{"compound": "GaAl6N7", "space_group": "Imm2", "system": "C substituting for N (site 1 of 4), 7.14% C", "method": "hybrid DFT (HSE06)", "calculated widest gap near the Fermi level [eV]": 1.900, "calculated gap between filled and empty levels [eV]": 1.300, "net spin moment of the cell [μB]": 1, "largest spin moment on one atom [μB]": 0.343}
{"compound": "RbLiMoO₄", "space_group": "Cc, #9", "method": "HISS", "calculated widest gap near the Fermi level [eV]": 7.160, "calculated gap between filled and empty levels [eV]": 7.160}